Simulation summary

Fe(OH)₃ in R3c
functional: r²SCAN+rVV10
energy of formation: -1.27 eV/atom
measured: Fe(OH)3 (phase not stated): formation enthalpy = -823 kJ/mol, or -1.219 eV/atom (298.15 K)

Gd2OS2 in P21/c
functional: DFT-r2SCAN
energy of formation: -2.88 eV/atom

LiAlO2 in Pna21
functional: DFT-PBE
energy of formation: -2.72 eV/atom
measured: LiAlO2 (γ, P41212): formation enthalpy = -1188.7 kJ/mol (298.15 K, solution calorimetry)

BaAu2F8 in I422
functional: DFT-r2SCAN
energy of formation: -2.08 eV/atom

TiFeAs in Pnma
functional: r²SCAN+rVV10
energy of formation: -0.69 eV/atom

η-MoC
functional: DFT-r2SCAN
energy of formation: 0.10 eV/atom
measured: MoC (simple hexagonal, P-6m2): formation enthalpy = -0.0435 eV/atom (298 K)

BeB₂Te₄ in I4̄, no spin
functional: DFT-r2SCAN
energy of formation: 0.07 eV/atom

NaAg₂MoF₆ in Fm3̄m
functional: r²SCAN+U
energy of formation: -2.12 eV/atom

B2 ScCd in Pm-3m
functional: DFT-r2SCAN
energy of formation: -0.33 eV/atom

NaZnSb in P4/nmm
functional: DFT-PBE
energy of formation: -0.31 eV/atom

Mn₄CoSb₄ in P6̄m2
functional: DFT-r2SCAN
energy of formation: -0.17 eV/atom

LiIrS₂ in Pnma
functional: r²SCAN+rVV10
energy of formation: -0.85 eV/atom

diaspore (AlO(OH)) in Pnma
functional: DFT-r2SCAN
energy of formation: -2.51 eV/atom
measured: formation enthalpy = -1998.9 kJ/mol for Al2O3(H2O) (diaspore, 298 K)

SrZn(CO₃)₂ in R3̄
functional: DFT-r2SCAN
energy of formation: -2.00 eV/atom

MgMnO₂ in P4/mmm
functional: r²SCAN+U
energy of formation: -2.47 eV/atom

LiMgMnH₆ in I4̄m2
functional: DFT-r2SCAN
energy of formation: -0.15 eV/atom